Computed values

r2SCAN+rVV10 predicts that C2H6 on partially silylated alpha-cristobalite SiO2(101) with 2.4 OSiMe3 and 2.4 OH per nm² (coverage 0.61 per nm², intact) (remark: not checked against measurements; one of several forms of this termination) has an E_slab+ads − E_slab − E_ads,free of -0.31 eV.